Calculated properties

With r²SCAN+rVV10, we obtain for CoCu2GeAs3 [P4/nmm] a volume of 16 Å³/atom.
Calculations on NiCuF7 [Imma] with the RPA on formation and cohesion (on r²SCAN's orbitals) yield a cohesive energy by the RPA of 2.68 eV per atom and a formation energy by the RPA of -1.28 eV per atom.